Simulation summary

| Formula | Space group | Theory | Remark | Result |
|---|---|---|---|---|
| MgZrTe₃ | Pc, monoclinic | r2SCAN+rVV10 | - | atomic volume 33.0 A^3/atom |
| AsTeO₄Br | Pmn2₁, orthorhombic | r2SCAN+rVV10 | - | atomic volume 19.1 A^3/atom |
| CuCoB₂O₅ | P2₁/c, monoclinic | r2SCAN+U | - | formation energy from the elements -1.92 eV atom⁻¹ |
| ZrReB₄ | Cmmm, orthorhombic | r2SCAN | - | atomic volume 9.7 A^3/atom |
| NdCrS3 | Pnma | r2SCAN | - | shear modulus μ 55 GPa; tensile modulus 139 GPa |
| Mg₃Rh₂Sb₄ | P3̄m1, trigonal | r2SCAN+rVV10 | - | atomic volume 21.6 A^3/atom |
| Fe9B | P63/mmc | r2SCAN | - | atomic volume 11.0 A^3/atom |
| HgNiSe2 | I4/mcm | r2SCAN+rVV10 | - | formation energy from the elements -0.11 eV atom⁻¹ |
| Ga₂Si₂O₇ | P1̄, triclinic | r2SCAN | - | shear modulus μ 72.3 GPa; tensile modulus 185 GPa |
| alpha-KrF₂ | - | r2SCAN+rVV10 | - | net magnetization 0.00 μ_B/atom |
| Cr₂Cu₅Ga₃ | P2₁/m, monoclinic | r2SCAN | - | formation energy from the elements -0.08 eV atom⁻¹ |
| Y₂Si | I4/mmm, tetragonal | r2SCAN | the magnetic order is undecided | maximum magnetic moment on an individual atom 0.12 Bohr magnetons; Js 0.07 T; modulus of the electron spin polarization P(EF) 16 %; lowest energy among non-FM spin configurations, referenced to FM 3 meV per magnetic atom |